DFT results

Calculations on K₂NaNbO₈ (I4̄2m) with AM05 yield a calculated E_gap of 2.7 eV.
With GW (G₀W₀@HSE06), we obtain for LaAlCl₆ (Fm3̄m) (remark: doubtful: the k-points may have missed a band edge, or a crossing of bands) a calculated direct gap E_g,dir of 7.523 eV.
Calculations on orthorhombic SiS₂ (Ibam) (+3% uniaxial strain along [100], other dimensions held) with optPBE-vdW yield a lowest zone-center optical phonon frequency (negative if imaginary) of 67.37 cm⁻¹.
Calculations on TiNb₂Mn₃ (P4/mmm) (-0.5% uniaxial strain along [100]) with DFT (PBEsol) yield a near-Fermi-level density of states (DOS, window half-width ≈ 0.2 eV) of 0.728 states/eV per atom, a DOS spin polarization near E_F of -10.51 %, a largest single-site spin moment (m_max) of 0.138 μB, an energy difference ΔE with respect to the unstrained lattice of 0.390 meV/atom and a longitudinal stress in uniaxial tension (+) or compression (−) of -1.813 GPa.
Calculations on SnCdSe₂ (P6₃mc) (on the lattice of SnZnSe2) with rev-vdW-DF2 yield a lowest zone-center optical phonon frequency (negative if imaginary) of 18.98 cm⁻¹.
With DFT (r2SCAN), we obtain for Cu2B2STeSe2 (C2) a mean nearest-neighbour (NN) distance of selenium for a coordination number of 2 of 2.107 Å and a mean nearest-neighbour (NN) distance of tellurium for a coordination number of 2 of 2.276 Å.
With mBEEF, we obtain for La₂CuSi (Pmm2) (on the lattice of La2CuAl) a near-Fermi-level density of states (DOS, window half-width ≈ 0.2 eV) of 0.728 states/eV per atom and an average electron speed at the Fermi level of 2.392 10⁵ m/s.
With hybrid DFT (HSE06), we obtain for ZrV₂C (Cmcm) a calculated E_gap of 0.0 eV.